crystal	symmetry	system	theory	remark	low-field Hall coefficient R<sub>0</sub> for H ∥ a at T = 295 K [×10⁻¹⁰ m³/C]	ordinary Hall coefficient for B ∥ b and ω<sub>cτ</sub> ≪ 1 at 295 K (R<sub>H</sub> < 0 for electrons) [×10⁻¹⁰ m³/C]	normal Hall coefficient at 295 K in a weak magnetic field parallel to c (negative for n-type conduction) [×10⁻¹⁰ m³/C]	direction-averaged ordinary low-field Hall coefficient R<sub>H</sub> at 295 K (negative for electrons) [×10⁻¹⁰ m³/C]
La2Ir3Ge5	Ibam	r2SCAN structure, axes c < a < b	r²SCAN + SOC + Boltzmann transport with a constant mean free path	the same calculation in r2SCAN missed its lab check	1.04	-2.62	15.8	4.75